We ran r2SCAN on Ni<sub>2</sub>GeO<sub>6</sub> (space group C2/m, monoclinic) (in the Pd<sub>2</sub>GeO<sub>6</sub> lattice) and found that its theoretical smallest direct gap is 1.141 eV.

We ran PBE0 on Be2Hg4TeSe5 (space group Cm) (-4.5% biaxial strain in the (001) plane) and found that its theoretical smallest direct gap is 1.621 eV.